Computed values

[r²SCAN] Mg4V2O9 in P-3c1, No. 165: volume per atom = 9.9 Å3/atom
[r²SCAN] AcRh2Si2 (110) surface in P21/c, No. 14: E_vac − E_F = 2.96 eV